DFT results

formula & symmetry & system & method & remark & result \\
\hline
Ba3Au4In4 & Immm & (001) surface, ending in Au over 2 In & r2SCAN meta-GGA & - & E$_{vac}$ − E$_{F}$ 3.87 eV \\
KNd2CuS4 & Cmcm & (100) surface, ending in KNd2CuS4 over KNd2CuS4, from the bulk band edges & r2SCAN meta-GGA & 4f levels left out & E$_{vac}$ − E$_{CBM}$ 3.35 eV \\
Au(SeO$_{3}$)Cl & P-1, triclinic & hydrogen interstitial defect (H$_\text{i}$) & DD-RSH-CAM & - & (+/0) donor level above the valence band 2.28 eV; (+/0) donor level below the conduction band 1.66 eV \\
zinc-blende ZnSe & F-43m & vacancy of Zn next to a vacancy of Zn & HSE06 hybrid DFT & v_Zn–v_Zn(0) can rearrange into a lower defect; the host may rearrange around v_Zn–v_Zn(0); v_Zn–v_Zn can rearrange into a lower defect & E$_{b}$ (isolated defects minus complex) for (V$_\text{Zn}$–V$_\text{Zn}$)$^{0}$ from V$_\text{Zn}^{0}$ + V$_\text{Zn}^{0}$ 1.40 eV \\